Computed values

rSCAN predicts that CsLiO (Cmcm, No. 63) (remark: doubtful: it includes the strain energy of another functional's geometry) has an energy of formation of -1.4 eV/atom.
MACE-MPA-0 (machine-learned potential) gives AuIn₃ (P4/mmm, No. 123) (remark: doubtful: it relaxed to a cell whose proportions differ from the given one's by over 8%) an energy of formation of -0.1 eV/atom.